Simulation summary

compound  system  method  remark  result
the gas-phase dissociation NbCl5(CO)⁺ → NbCl5⁺ + CO  -  ωB97M-V//ωB97X-D3(BJ)  not checked against measurements  energy of dissociation at 0 K 0.50 eV
the aqueous conversion of [Y(HO2)(H2O)6]²⁺ (distorted dodecahedral, singlet, ligand bound by 1 O and 1 OH, protonated at coordinated O) to [Y(HO2)(H2O)7]²⁺ (dodecahedral, singlet, ligand bound by 1 O, protonated at O)  balanced by liquid water; ligand, in any protonation state: peroxide  ωB97M-V/SMD//B3LYP-D4 with no outer waters  not checked against measurements  standard Gibbs energy change (ΔG°, 25 °C) 13.9 kJ mol⁻¹
Co + Sn system (two neutral atoms in free space)  lowest-lying state found, central collision (b = 0), energy in the centre-of-mass frame  scalar-relativistic ωB97M-V  not checked against measurements  internuclear separation at closest approach for E = 1 eV 1.906 Å; internuclear separation at closest approach for E = 3 eV 1.797 Å; internuclear separation at closest approach for E = 10 eV 1.603 Å; internuclear separation at closest approach for E = 30 eV 1.370 Å; internuclear separation at closest approach for E = 100 eV 1.100 Å; internuclear separation at closest approach for E = 300 eV 0.855 Å
bare Ru(0001)  Ga atom (bonded to 3 C, and to 3 Ru of the surface) of intact adsorbed GaMe3, coverage 0.99 per nm²  PBEsol ΔSCF on r2SCAN+rVV10 geometries  its lab check passed, but had no case like this; its calibration, in a metal, may not carry over; at best metastable, as a reacted form is lower  Ga 2p3/2 BE (vs. EF, one-point calibration to experiment) 1116.12 eV
Pt(001)/P4mm-PbTiO3(001)/Pt(001) junction in short circuit  16 cation planes thick, ending in TiO2 below and PbO above, fcc Pt strained to fit the film, abrupt single-domain model, polarized away from the top interface  TASK on r2SCAN+rVV10 geometries  not checked against measurements; a band edge is near the Fermi level in r2SCAN+rVV10, so carriers may spill into the film  electric field in the film perpendicular to the interfaces (positive in the polarisation direction) -4.0 MV/cm
gas-phase reaction Ag(hfac)(C2Me2) → Ag(hfac) + butyne  C2Me2: 2-butyne, butyne: 2-butyne, hfac: hexafluoroacetylacetonato  a collision-limit estimate on PBE0-D3(BJ)  not checked against measurements  upper limit of log10 k∞ (k∞ in s⁻¹) at 200 °C 5.2; upper limit of log10 k∞ (k∞ in s⁻¹) at 300 °C 7.5; upper limit of log10 k∞ (k∞ in s⁻¹) at 400 °C 9.1
O vacancy close to the Ge(001)/Al2O3 interface  depth 3.5 Å in a-Al2O3 from interface 1, top Ge(001) face/Al2O3, site bound to 3 Al  hybrid DFT (HSE06)  one site in one model  total spin moment in charge state 0 0.00 Bohr magnetons; smallest Al-Al interatomic distance across the vacant site (charge state 0) 3.00 Å
intact Al–O bond near the amorphous Al2O3/amorphous In3GaZn2O8 interface  0.0 Å into the amorphous Al2O3 from interface 1, total charge 0, reaction: among the atoms of Al-O + H2, a step that breaks In-O, In-O, Zn-O, O-Al, O-Al, Al-O and H-H and forms Ga-H, Ga-O, In-H, Zn-O, Zn-O, O-Al, O-H and Al-O  r2SCAN+rVV10  one path at one site in one model; a more direct path may be much lower; may include a change elsewhere in the stack; not checked against measurements  relative energy of the transition state (zero: separated neutral site and H2 gas molecule) 3.07 eV
SiF3N(CH3)2* on Si-terminated t-MoSi2(112)  -  optB88-vdW//rev-vdW-DF2  the same calculation in rev-vdW-DF2 missed its lab check on binding energies  G_ads (harmonic), 10 Pa, 200 °C 0.51 eV; G_ads (harmonic), 10 Pa, 300 °C 0.79 eV; G_ads (harmonic), 10 Pa, 400 °C 1.07 eV
OH-terminated wz-CoO(0001), 5.7 bridge-bonded OH per nm², a model for cobalt's native oxide  reaction O-H* + MoO2Cl2 → O-MoO2Cl* + HCl at a full inhibitor layer of acetic acid (bound by AcOH + OH* → C2H3O2* + H2O; 5.7 per nm²), less one molecule per cell,, surface cell area 1.40 nm²  optB88-vdW//r2SCAN+rVV10  not checked against measurements; a higher saddle may lie on the way; this method nearly closes the oxide's gap  transition-state energy referenced to the reactants at infinite separation -1.10 eV; ETS − EIS, with the adsorbed state as initial state (IS) 0.77 eV; inhibitor-induced shift in transition-state energy (inhibited minus uninhibited surface, each at its best site) 0.33 eV
gaseous CFClBrI  name: bromochlorofluoroiodomethane  ωB97M-V//ωB97X-D3(BJ)  -  energy change of the cation on relaxation from the neutral geometry -0.29 eV; energy of the relaxed anion relative to the anion at the neutral geometry -1.04 eV
glassy InGaZnO4  Ga atom (bonded to 4 O; 3.92 Å from the defect) at an O vacancy holding one H (charge -1; as H on metal; the missing O was bonded to 2 In and 2 Zn; nearest metals In at 2.0 Å, Zn at 2.0 Å, In at 2.5 Å, Zn at 2.8 Å and Ga at 3.6 Å)  HSE06 on r2SCAN geometries  such values missed their lab check; a learned potential made the glass; it may ionize in a larger cell; metals trap two of the electrons, and in HSE06 such forms are almost never as stable as charge +1  ⁷¹Ga C_Q 10.5 MHz
Sr-doped, O-deficient tetragonal Hf0.5Zr0.5O2 (P42/nmc) with Sr on 3.12% of cation sites and compensating vacancies on 1.56% of O sites  film constrained in plane to the (001) net of the polar phase, biaxially strained by -2%, own lowest-energy orientation, alloy modeled by one Zr16Hf15SrO63 SQS  r2SCAN+rVV10  -  effective coordination number around O 3.3; mean bond length around O 2.136 Å
SiO2 with an amorphous structure  reaction Si-O + NH3 → Si-NH2 + H-O of one molecule with one Si-O bond, one bond chosen as representative, 1.61 Å long, coordination 4 O at the attacked Si and 2 Si at the leaving O, angle at that O 158°  PBE0-D3(BJ) on r2SCAN+rVV10 geometries  barely checked against measurements; a learned potential made the glass; other bonds change too; probably about 0.2 eV too low, to judge by coupled cluster on molecules; includes the molecule's move from another atom, where it may react more easily  transition-state energy above the molecule's lowest state beside the bond 2.35 eV
Si-O bond breaking by H2SO4(aq) in SiO2 modeled as a Si(OSiH3)2F-OSiH3 cluster  microsolvated by 3 additional H2O, c(preassociated etchant) = 1 mol/L, associative path  ωB97M-V/SMD//B3LYP-D4  this method missed its lab check; in ωB97M-V/SMD it lies below a neighboring minimum, so is no barrier from that side  Gibbs energy ΔG of transition state 2 (transfer of hydrogen) relative to the infinitely separated reactants at 25 °C 66.5 kJ mol⁻¹; Gibbs free energy of TS3 (Si-O bond cleavage) relative to the separated reactants at 25 °C 73.2 kJ mol⁻¹
the aqueous cleavage of the Si-Cl bond of SiCl2(OH)-Cl by F⁻  3 further explicit waters, etchant at 1 mol/L, associative path  ωB97M-V/C-PCM//B3LYP-D4  this method missed its lab check  overall free-energy barrier ΔG‡ (25 °C, largest climb from the reactants or any earlier minimum) 30.6 kJ mol⁻¹; decadic logarithm of the Eyring–Polanyi rate per bond in s⁻¹ at 25 °C with etchant at 1 mol dm⁻³ 7.4